DFT results

r²SCAN gives oxygen vacancy in amorphous In–Ga–Zn–O (In:Ga:Zn = 1:4:1) (174-atom sample no. 4, Fermi level at the conduction band minimum, against ½O2) (remark: a learned potential made the glass; not checked against measurements) a lowest formation energy plus long-range migration barrier (charge +2) of 3.68 eV.

r2SCAN+rVV10 gives wurtzite GaN with Y on 16.7% of the cation sites ((0001) film at 0% biaxial strain, one quasi-random Ga40Y8N48 cell, lowest unconstrained path found for polarization reversal in 48 formula units) a volume per cation site (at the transition state) of 25.00 Å³, a c/a ratio (at the transition state) of 1.630 and a theoretical band gap (at the transition state) of 2.0 eV.

ωB97X-D3(BJ) gives gaseous SnMe2(NH2)2⁺ (doublet, cation of: diamidodimethyltin) a zero-point energy of 3.350 eV.

r²SCAN predicts that a Ni atom occupying a Si lattice site (Ni_Si) in ordered Ge0.25Si0.75 (space group #115) (an ordered alloy, on the 1c site with 4 Si neighbours at a mean 2.36 Å) (remark: may be far off, from a poor partition) has a Bader charge of the Ni atom (defect charge 0) of -0.66 e and a Bader charge of the Ni atom (defect charge -1) of -0.68 e.

HSE06//r2SCAN+rVV10 gives hydroxylated α-Al2O3(0001) with 15.3 × 10¹⁴ bridging OH cm⁻², after replacing 0.7 × 10¹⁴ OH cm⁻² by Br (1.37 nm² cell) a shift of the vacuum level from the unmodified surface (against the potential deep in the slab) of 1.05 eV.

r2SCAN on r2SCAN+rVV10 geometries predicts that a surface Si atom (bonded to 4 O; 1.5 Å below the surface's top heavy atom; one of 4 alike) of α-cristobalite SiO2(101) with 4.9 Si-H per nm² has a Bader charge of Si (ground state) of 3.23 e and a Bader charge of Si (with the core hole, counting its charge) of 3.52 e.

ωB97X-D3(BJ) predicts that gaseous In(O)Me (name: methyloxoindium) has a Hirshfeld charge on the In atom of 0.67 e, a Hirshfeld charge on the O atom of -0.57 e and a Hirshfeld charge on the methyl ligand of -0.09 e.

r²SCAN gives a Li atom occupying an Al lattice site (Li_Al) in θ-copper dialuminide (space group #140) (remark: not checked against measurements) a relaxation volume of 0.1 Å³, a slope of the formation energy with tensile biaxial strain in the (001) plane of -21 meV/% and a slope of the formation energy with tensile strain under uniaxial stress along [100] of -7 meV/%.

HSE gives interstitial Cu inside the layer in free-standing monolayer 2H-MoTe2 a most stable charge with Fermi level in mid gap of 0.00 e, a highest stable charge of 1 e and a lowest stable charge of -1 e.

LAK on r2SCAN geometries predicts that an O atom (bonded to 2 In, 1 Ga and 1 Zn; 2.47 Å from the defect) at interstitial H (charge -1; as H on metal; nearest metals Ga at 1.7 Å, In at 1.9 Å, Zn at 2.7 Å, In at 3.1 Å and Zn at 3.2 Å) in amorphous 1:1:2 indium-gallium-zinc oxide (remark: such values missed their lab check; a learned potential made the glass; usually not the lowest form at this charge) has a quadrupole coupling C_Q of ¹⁷O of -2.28 MHz.

r2SCAN+rVV10 predicts that a supported Cu_4 cluster on the θ-TaN(0001) surface with a complete NH layer in the next N positions (lowest form found, unreacted with the surface) (remark: this method missed its lab check; the program warned about an electronic state; the slab's magnetism may be an artefact; an idealized termination) has a binding energy per atom against isolated adatoms (positive if bound) of 0.46 eV, an energy to detach one atom as an isolated adatom of 0.58 eV, an energy per atom relative to the bulk metal of 1.69 eV, a binding energy per atom against free atoms (positive if bound) of 2.45 eV and an energy to split into adsorbed clusters of 2 and 2 atoms of 1.85 eV.

HSE gives the Ti interstitial (Ti_i) in β-silicon nitride (space group #176) (remark: a lower state may be missing; less sure for a partly filled d or f shell; a charge may not be stable; the carriers may be the host's own; the host's gap may be too narrow; this method missed its lab check) a transition level above valence band (-1/-4) of 5.65 eV and a transition level below conduction band (-1/-4) of 0.12 eV.